{"formula": "Ta2Nb2MoC5", "sg": "R-3m", "case": "+1% biaxial strain in the (0001) plane", "xc": "PBE", "atomic volume [Å³/atom]": 11.2}
{"formula": "Al1 In1 Sb2", "sg": "P-4m2, #115", "case": "at 4 GPa", "xc": "LDA", "softest optical mode frequency at q = 0 (negative if unstable) [cm-1]": 35.93}
{"formula": "Nb1 O6 Sr2 Ti1", "sg": "P4/mmm, #123", "xc": "r2SCAN+rVV10", "electronic DOS in a window of about ±0.2 eV centered on the Fermi energy [states/eV per atom]": 0.193}
{"formula": "O6 Pb2 Sn1 Ti1", "sg": "Pmm2, #25", "xc": "SevenNet-0 (machine-learned potential)", "atomic volume [Å³/atom]": 13.8}
{"formula": "Mo2 N3 Zr1", "sg": "P6322, #182", "xc": "PET-OMat-S (machine-learned potential)", "B_0 [GPa]": 289}
{"formula": "Mo2 O12 Re1 W1", "sg": "I4mm, #107", "case": "-1.2% [001] uniaxial strain", "xc": "PBEsol", "electronic DOS in a window of about ±0.4 eV centered on the Fermi energy [states/eV per atom]": 0.135, "applied uniaxial stress (σ > 0 for tension) [GPa]": -2.828}
{"formula": "C2 Si1 Zr1", "sg": "P3m1, #156", "xc": "LDA", "calculated minimum direct band gap [eV]": 1.154}
{"formula": "N2 Sc1 Ta1", "sg": "P63/mmc, #194", "xc": "PBE", "a [Å]": 3.072, "c [Å]": 10.61, "density [g cm⁻³]": 9.727, "average nearest-neighbor distance [Å]": 2.212, "minimum first-shell distance around Sc [Å]": 2.210, "longest center-to-vertex distance in the Sc coordination polyhedron [Å]": 2.210, "measured": "a = 3.053, c = 10.569 Å (ScMN2-type (inverse MAX phase), powder X-ray diffraction)"}
{"formula": "Ge2 Hf5 Si6 W3", "sg": "Pmm2, #25", "case": "-1.2% [010] uniaxial strain", "xc": "PBEsol", "electronic DOS in a window of about ±0.4 eV centered on the Fermi energy [states/eV per atom]": 0.459, "energy difference ΔE with respect to the unstrained lattice [meV atom⁻¹]": 0.731, "applied uniaxial stress (σ > 0 for tension) [GPa]": -1.134}
{"formula": "Ge1 Si1", "sg": "R-3m, #166", "xc": "PET-OMAD-S (machine-learned potential)", "B_0 [GPa]": 76}
{"formula": "Hf3 Zn1", "sg": "Pmm2, #25", "case": "lattice fixed to that of Ti3Zn", "xc": "PBE", "electronic DOS in a window of about ±0.2 eV centered on the Fermi energy [states/eV per atom]": 0.742, "average v_F [10⁵ m/s]": 2.766}
{"formula": "Ge7 Si1", "sg": "P3m1, #156", "xc": "PBE", "atomic volume [Å³/atom]": 23.3}
{"formula": "Hf3 O8 Zr1", "sg": "C222, #21", "xc": "MACE-MPA-0 (machine-learned potential)", "remark": "without LO-TO splitting", "highest Γ-point phonon frequency [cm-1]": 702}
{"formula": "scandium thiophosphate", "sg": "I-4, #82", "xc": "optB88-vdW", "remark": "doubtful", "orientationally averaged effective hole mass (harmonic average) [m_e]": 1.538}
{"formula": "W5Mo2C7", "sg": "Cm", "xc": "PET-OMAD-S (machine-learned potential)", "softest optical mode frequency at q = 0 (negative if unstable) [cm-1]": 95.24}
{"formula": "strontium magnesium tungstate", "sg": "I4/m, #87", "case": "-1% [001] uniaxial strain", "xc": "PBE", "remark": "doubtful", "orientationally averaged effective hole mass (harmonic average) [m_e]": 1.830}